Calculated properties

At the optB88-vdW//r2SCAN+rVV10 level, tricarbonyl(1,3-cyclohexadiene)ruthenium adsorbed on a full inhibitor layer of acetic acid (bound by AcOH → C2H3O2* + ½ H2; 5.6 per nm²), less one molecule per cell, on TiN (100), bare (surface cell area 1.78 nm²) (remark: not checked against measurements) shows a molecular adsorption energy (negative if bound) of -1.40 eV.

According to optB88-vdW//r2SCAN+rVV10, (cyclopentadienyl)trimethoxohafnium adsorbed on a full inhibitor layer of bis(dimethylamino)dimethylsilane (bound by SiMe2(NMe2)2 → SiC6H17N2* + ½ H2; 1.9 per nm²) on pristine Ru(0001) (surface cell area 1.57 nm²) (remark: not checked against measurements) has a molecular adsorption energy (negative if bound) of -0.91 eV.